Calculated properties

| compound | case | method | ⟨dNN⟩ [Å] | height difference Δz between the highest and lowest atoms [Å] | lattice parameter a [Å] | mean Se–neighbor distance (3 nearest neighbors) [Å] | mean S–neighbor distance (3 nearest neighbors) [Å] |
|---|---|---|---|---|---|---|---|
| Ga6Te3SeS2 | 2D form | DFT-PBE | 2.507 | 4.942 | 6.796 | 2.563 | 2.436 |